DFT results

formula & space group & system & functional & computed direct band gap [eV] \\
\hline
orthorhombic Ge3Si5 & Cmm2, orthorhombic & under an applied pressure of 2 GPa & HSE06 & 0.943 \\